First-principles data

PET-OMat-S (machine-learned potential) gives MgCu2WO6 (R3) a Voigt–Reuss–Hill shear modulus of 44.65 GPa, an aggregate Young's modulus Y (VRH) of 120.8 GPa, a stiffness matrix element C11 of 212.3 GPa, a stiffness matrix element C12 of 125.0 GPa, a stiffness matrix element C13 of 87.84 GPa and a stiffness matrix element C33 of 213.4 GPa.
HSE06 gives Ca2YS3 (P-3m1) a near-Fermi-level density of states (DOS, window half-width ≈ 0.2 eV) of 0.202 states/eV per atom.
PET-OMat-S (machine-learned potential) gives NbRhAu (I4mm) a lowest zone-center optical phonon frequency (negative if imaginary) of 120.9 1/cm.
optB88-vdW gives Cd5S2Te3 (Imm2) (remark: doubtful: it includes the strain energy of another functional's geometry) a ΔH_f of -0.54 eV per atom.
PBEsol predicts that TiPd (P21/m) has a theoretical band gap E_g of 0.00 eV.
PBEsol gives Ag2SiS3 (Cmc21) an average electron effective mass of 0.20 m_e.
PET-MAD-S 1.6 (machine-learned potential) predicts that TaNb2Al9 (Fmmm) (remark: without LO-TO splitting) has a highest Γ-point phonon frequency of 374 1/cm.
MACE-MPA-0 (machine-learned potential) predicts that MgHg3O4 (I4/mmm) has a compression modulus of 103 GPa.